Computed values

formula & case & functional & remark & q_Bader of the reacting Cu atom at the transition state [e] & q_Bader of the reacting C atom at the transition state [e] & q_Bader of the reacting H atom at the transition state [e] \\
\hline
Cu(111) (clean surface) & reaction SiH2(NEt2)2 → C8H21N2Si* + H* (by C-H scission; SiH2(NEt2)2 = bis(diethylamino)silane) at a full inhibitor layer of butanethiol (bound by BuSH → C4H9S* + ½ H2; 6.1 per nm²), less one molecule per cell,, lateral cell area: 1.48 nm² & r2SCAN+rVV10 & an unconfirmed saddle & 0.18 & -0.19 & -0.12 \\